Calculated properties

Q: What does r2SCAN+rVV10 give for the C8N2F4(120) surface in P212121, orthorhombic?
A: The surface energy is 0.16 J/m².

Task: estimate the Eliashberg theory (on r2SCAN's linear response, with PBEsol's spin-orbit correction) result for A15 V3Ir in Pm-3n.
Answer: Sommerfeld coefficient γ in r2SCAN, with any correction for spin-orbit coupling 4.95 mJ/(mol K²), superconducting temperature by anisotropic Eliashberg theory in r2SCAN, with any correction for spin-orbit coupling 0.0 K, electron-phonon coupling λ 0.23, superconducting temperature by isotropic Eliashberg theory 0.0 K, product of λ and the phonons' mean square energy in r2SCAN, with any correction for spin-orbit coupling 185 meV² and logarithmic mean energy of the phonons that couple in r2SCAN, with any correction for spin-orbit coupling 25.6 meV
In the lab, V3Ir (Pm-3n) shows a superconducting temperature of 1.7 K (A15).

Task: estimate the r2SCAN+rVV10 result for BiCdS2Cl in Pnma, orthorhombic.
Answer: formation energy -0.84 eV per atom

Q: What does HSE06 give for delafossite silver aluminate in R-3m, rhombohedral (remark: or more)?
A: The least vertical distance from the electrons' band to the next, near its edge, in HSE06 is 3 eV.

Task: estimate the TASK result for Hf3SnO8 in P-1.
Answer: computed excess of the least direct gap over the band gap in TASK 0.03 eV

Task: estimate the optB86b-vdW result for Ba2Al in C2/m, monoclinic.
Answer: formation energy -0.11 eV per atom

Task: estimate the r2SCAN+U result for TiV2O6 in Pbcn, orthorhombic.
Answer: volume 9.9 Å³ per atom

Task: estimate the r2SCAN, at 300 K with vibrations result for HgZnSeS in R3m, rhombohedral.
Answer: volume at 300 K with vibrations by r2SCAN 24.45 Å³ per atom

Task: estimate the HSE06 result for Ca2GaSnN in P21/m, monoclinic.
Answer: volume 22.5 Å³ per atom

Q: What does r2SCAN+rVV10 give for Hf2SnSb3 in P-4m2, tetragonal?
A: The density is 9.89 g/cm³, the energy above competing phases is 24 meV/atom, the cohesive energy is 4.65 eV/atom and the states at Fermi level is 0.30 per eV per atom.

Task: estimate the r²SCAN result for Ce6VO12 in R-3, rhombohedral.
Answer: density 6.51 g/cm³, energy above competing phases 45 meV/atom and cohesive energy 6.87 eV/atom

Q: What does HSE06 give for Sr3CaTi4O12 in Pm?
A: The volume is 11.7 Å³ per atom.

Task: estimate the r²SCAN result for Mg3MnTe4 in P-3m1.
Answer: largest atomic moment 4.48 μB, magnetisation 0.00 T and lead of parallel spins over the best other order -6 meV per magnetic atom

Q: What does r2SCAN, of the electrons alone, at long wavelengths give for SrAu2O4 in I41/a, tetragonal?
A: The refractive index is 2.417 and the birefringence is 0.349.

Task: estimate the r2SCAN, with independent particles result for Sc2O in Fd-3m, cubic.
Answer: film's extinction coefficient k at 193 nm 1.26 and film's refractive index n at 193 nm 1.17

Task: estimate the r²SCAN result for Gd2Ni2O5 in P4/mmm (remark: the magnetic order is undecided).
Answer: magnetic moment 0.00 μB per atom

Q: What does r²SCAN give for SrAlGeF in P4/nmm, tetragonal?
A: The bulk modulus is 59 GPa.

Task: estimate the Boltzmann equation in r2SCAN result for ordered MgSe0.5S0.5 in P-4m2, tetragonal.
Answer: ratio of the best direction's lattice thermal conductivity to the worst's at 300 K by the Boltzmann equation in r2SCAN 1.29, lattice thermal conductivity in its worst direction at 300 K by the Boltzmann equation in r2SCAN 17.15 W/(m K), mean width of the phonons, as a share of their frequency, in r2SCAN at 300 K 0.7 % and mean lattice thermal conductivity at 300 K by the Boltzmann equation in r2SCAN 20.44 W/(m K)

Q: What does DD-r2SCANH with spin-orbit coupling give for AgIn3As2S2 in P-4m2, tetragonal?
A: The computed band gap is 0.65 eV.

Q: What does r²SCAN give for ScPdIn in P-62m, hexagonal?
A: The magnetic moment is 0.00 μB per atom.

Task: estimate the r²SCAN result for the Ti6TlBi(110) surface in Pm-3, cubic.
Answer: surface energy 1.65 J/m²

Q: What does G₀W₀@r2SCAN (with r2SCAN's spin-orbit coupling added) give for tetragonal lead titanate in P4mm, tetragonal?
A: The computed least direct gap by G0W0 with spin-orbit coupling is 4.01 eV and the computed excess of the least direct gap over the band gap by G0W0 with spin-orbit coupling is 0.53 eV.

Q: What does HSE06 with independent particles, at long wavelengths give for RaMnPF in P4/nmm, tetragonal?
A: The long-wave birefringence by independent particles on HSE06's bands is 0.225 and the long-wave refractive index by independent particles on HSE06's bands is 2.44.

Task: estimate the an independent-particle absorption spectrum (r2SCAN+U, shifted to HSE06's gap) result for K3V3O8 in P-3m1, trigonal (gap: HSE06, wavelength: 589, thickness: 500).
Answer: computed height of the onset of absorption above the band gap 0.09 eV, refractive index at 589 nm 2.03 and birefringence at 589 nm 0.008